First-principles data

HSE gives Mg3BN3 (P4/mmm) (started as Pmmm) (remark: doubtful: it includes the strain energy of another functional's geometry) an E − E(P4/mmm) of -0.02 meV/atom.